underdense amorphous InGaZnO4 of density 5.53 g/cm³, random O atom, without defects by r²SCAN with half a core hole (remark: such values missed their lab check; a learned potential made the glass) -> mean O K-edge centroid energy for O bonded to 4 In (4 sites, 528–548 eV window, 1 eV broadening, calibrated against the experimental ZnO peak) 538.51 eV, center of gravity of the O K-edge absorption between 528 and 548 eV, averaged over the 6 sites with 1 In and 2 Ga nearest neighbors (1 eV broadening, calibrated against the experimental ZnO peak) 539.13 eV, O K-edge XAS centroid (528–548 eV, 1 eV broadening, calibrated to the measured ZnO peak, averaged over the 10 O sites bonded to 1 In, 1 Ga and 1 Zn) 538.85 eV, O K-edge XAS centroid (528–548 eV, 1 eV broadening, calibrated to the measured ZnO peak, averaged over the 4 O sites bonded to 1 In, 1 Ga and 2 Zn) 539.00 eV